First-principles data

the aqueous-phase F⁻ attack that cleaves the Si–N bond of the SiN_x model cluster Si(NH2)3-NHSiH3 (3 extra explicit H2O, [etchant] = 1 M, associative pathway) was studied in ωB97M-V/SMD//B3LYP-D4 (remark: this method missed its lab check), where its reactant complex (RC) electronic energy relative to infinitely separated reactants equals -41.7 kJ/mol, its electronic energy of the first transition state (Si-F bond formation) relative to the separated reactants equals -5.0 kJ/mol, its electronic energy of intermediate 1 (adduct) referenced to the infinitely separated reactants equals -36.4 kJ/mol, its electronic energy of the hydrogen-transfer transition state (TS2) referenced to the infinitely separated reactants equals 6.9 kJ/mol, its INT2 (adduct) electronic energy relative to infinitely separated reactants equals -2.4 kJ/mol and its E_elec(TS3, Si–N cleavage) − ΣE_elec(isolated reactants) equals 12.7 kJ/mol.
the aqueous cleavage of the Sc-O bond of Sc(OH)F(H2O)-OSc(OH)2(H2O) (a cluster model of Sc2O3) by HF2⁻ (3 further explicit waters, etchant at 1 mol/L, a path on which the metal first binds the new group) was studied in ωB97M-V/SMD//B3LYP-D4 (remark: this method missed its lab check; includes the metal's uptake of water; the metal may hold too few waters; forms with a further bridge, which can be much lower, were left out), where its reactant complex (RC) electronic energy relative to infinitely separated reactants equals -153.5 kJ/mol, its electronic energy of the first transition state (Sc-F bond formation) relative to the separated reactants equals -144.3 kJ/mol, its Eel(INT1, bond intact, new non-water group on the metal) − Eel(separated reactants) equals -213.9 kJ/mol, its relative electronic energy of TS2 (Sc–F bond forming, separated reactants = 0) equals -172.3 kJ/mol, its second-intermediate electronic energy (bond not yet cleaved, incoming non-water group coordinated to the metal, zero at infinitely separated reactants) equals -240.0 kJ/mol and its E_elec(TS3, Sc–O cleavage) − ΣE_elec(isolated reactants) equals -186.0 kJ/mol.